Simulation summary

At the r2SCAN level, Lu2CoGa3 (space group P-3m1) shows a theoretical density of 9.51 g/cm³, an E_hull (compound itself excluded from the hull) of 15 meV per atom, a cohesive energy per atom of 4.23 eV atom⁻¹ and a D(E_F) of 0.28 per eV per atom. According to HSE06+D3, Sn8Si(SCN)7NSF8 (space group Cm) has a calculated electronic band gap of 2.50 eV. According to r2SCAN, Ti3Mn2Rh(10-13) surface (space group P-3m1) has a work function of 4.10 eV. At the r2SCAN level, Sr4AuZn3 (space group Pmm2) shows a total magnetic moment per atom of 0.00 Bohr magnetons per atom. At the r2SCAN level, MnCoAl5 (space group P4/mmm) (elements: Al and Co) shows a ΔE for the lowest-energy Al↔Co site swap of 1.68 eV. At the HSE06 level, BaSn3O4 (space group P-62c) shows a total magnetic moment per atom of 0.00 Bohr magnetons per atom. According to r2SCAN, ordered KTe0.5Se1.5 (space group P2_1/c) has a total magnetic moment per atom of 0.00 Bohr magnetons per atom. According to r2SCAN, the (310) surface of CaAu4Sn12 (space group Im-3) has an E_surf of 0.63 J/m².